We ran r²SCAN+rVV10 on Rb3Sb7 (space group R3m) and found that its cell volume per atom is 46.0 Å³/atom.
When thallium silver selenide (TlAgSe) (space group #62) is calculated with HSE, the calculated minimum vertical gap between the valence and conduction bands is 1.20 eV and the calculated band-gap energy (incl. SOC) is 0.94 eV.
When sodium molybdenum fluoride (NaMoF6) (space group #12) is calculated with r²SCAN+U, the theoretical density is 2.91 g/cc and the energy relative to competing phases is -29 meV/atom.
We ran r²SCAN on U4CN3 (space group #221) and found that its theoretical density is 13.91 g/cc, its energy relative to competing phases is -7 meV/atom, its cohesive energy is 6.69 eV atom⁻¹ and its N(E_F) is 0.34 per eV per atom.
When ThTi2H6 (space group R3) is calculated with r²SCAN, the cell volume per atom is 9.0 Å³/atom.
We ran r²SCAN on VWN2 (space group Pbcm) and found that its E_f is -0.80 eV atom⁻¹.
We ran r²SCAN on rubidium chromium selenide (RbCrSe2) (space group #160) and found that its net magnetization is 0.75 μ_B/atom.
We ran r²SCAN on B2 RhZn and found that its theoretical density is 10.50 g/cc, its cohesive energy is 3.89 eV atom⁻¹ and its N(E_F) is 0.47 per eV per atom.